DFT results

α-cristobalite SiO2(101) with a single-silanol density of 4.9 nm⁻², band of the O-H stretch of hydrogen-bonded OH bonded to Hf and Si (one mode per cell) at the reacting site before the step O-HfCl3* + glycol → O-HfCl2(OCH2CH2OH)* + HCl (earlier: HfCl4 binds at O-H and loses Cl as HCl), slab model with a cell area of 1.6 nm²; r²SCAN+rVV10 (remark: not checked against measurements); infrared intensity (per cell, field normal to the surface): 0.1 km/mol
amorphous Si3N4 with 4.3 NH2 and 4.3 NH per nm², band of the bend of NH bonded to Hf and two Si (the lower in wavenumber of 2 such; one mode per cell) at the reacting site after the step N-H* + Hf(NMe2)4 → N-Hf(NMe2)3* + HNMe2, 1.2 nm² cell; DFT (PBEsol) (remark: not checked against measurements; one small patch, and a learned potential made the glass; the product may have lower forms); infrared intensity (per cell, field normal to the surface): 52 km/mol
a-InGaZnO4 surface at a coverage of 6.9 OH/nm², band of the Zn-O stretch of OH bonded to two Zn (one mode per cell) at the reacting site after the step O-AlCl2* + H2O → O-AlCl(OH)* + HCl (earlier: AlCl3 monomer binds at O-H and loses Cl as HCl), slab model with a cell area of 1.2 nm²; DFT (PBEsol) (remark: not checked against measurements; one small patch, and a learned potential made the glass; the product may have lower forms; less sure, as it couples to atoms that were held); infrared intensity (per cell, field normal to the surface): 2.8 km/mol
clean 2×1-reconstructed Si(001) surface, band of the antisymmetric deformation of GeH3 bonded to Si (2 modes per cell) at the reacting site after the step GeH4(g) → GeH3* + H* (at the two atoms of one dimer (bare Si and bare Sn)), slab model with a cell area of 2.4 nm²; rev-vdW-DF2 (remark: not checked against measurements; the product may have lower forms); infrared intensity (per cell, field normal to the surface): 2.4 km/mol
bare Ir(111), band of the O-C stretch of CH3 bonded to O (one mode per cell) at the reacting site before the step OMe* + H* → MeOH (earlier: MeOH dissociates at a bond to H), 1.0 nm² cell; r²SCAN+rVV10 (remark: not checked against measurements); infrared intensity (per cell, field normal to the surface): 6.8 km/mol
hydroxylated monoclinic HfO2(-111), with 2.3 terminal OH and 2.3 bridging OH per nm², band of the bend of OH bonded to two Hf (the highest in wavenumber of 3 such; one mode per cell) at the reacting site after the step O-H* + MoO2Cl2 → O-MoO2Cl* + HCl, 1.3 nm² cell; DFT (PBEsol) (remark: not checked against measurements; the product may have lower forms); infrared intensity (per cell, field normal to the surface): 0.6 km/mol
hydroxylated m-ZrO2(-111) (4.5 μ-OH per nm²), band of the bend of OH bonded to Hf and two Zr (the lower in wavenumber of 2 such; one mode per cell) at the reacting site after the step O-H* + O-HfCl3* → (O)2HfCl2* + HCl (earlier: HfCl4 binds at O-H and loses Cl as HCl), slab model with a cell area of 1.3 nm²; DFT (PBEsol) (remark: not checked against measurements; the product may have lower forms); infrared intensity (per cell, field normal to the surface): 12 km/mol
adsorbate-free α-Al2O3(0001), band of the Al-O stretch of O bonded to three Al and Hf (mixed with the motion of the slab's own bonds; antisymmetric Al-O stretch of O bonded to two Al and Hf; one mode per cell) at the reacting site before the step HfCl3* → HfCl2* + Cl* (earlier: HfCl4 dissociates at its bond to Cl), slab model with a cell area of 1.4 nm²; DFT (PBEsol) (remark: not checked against measurements; other bonds also changed, which the equation doesn't show; less sure, as it couples to atoms that were held; rough, from few k-points); infrared intensity (per cell, summed over both in-plane directions): 470 km/mol
p(2×2)-O on Ru(0001) at a quarter monolayer in hcp hollows, band of the skeletal bend at C bonded to three C, Pt and Ru (mixed with the rock of CH2 bonded to C and Ru; skeletal bend at CH bonded to two C and Pt; the 4th highest in wavenumber of 4 such; one mode per cell) at the reacting site after the step Pt(MeCp)Me3 → C9H15Pt* + H* (Pt(MeCp)Me3 dissociates at a C-H bond of the ring's methyl), slab model with a cell area of 1.0 nm²; DFT (PBEsol) (remark: not checked against measurements; the product may have lower forms); infrared intensity (per cell, field normal to the surface): 0.0 km/mol
clean Mo(110), band of the rock of CH3 bonded to Si (mixed with the rock of CH3 bonded to Mo and Si; the higher in wavenumber of 2 such; one mode per cell) at the reacting site after the step SiHMe3 → SiMe3* + H*, slab model with a cell area of 1.1 nm²; DFT (PBEsol) (remark: not checked against measurements; the product may have lower forms); infrared intensity (per cell, field normal to the surface): 0.0 km/mol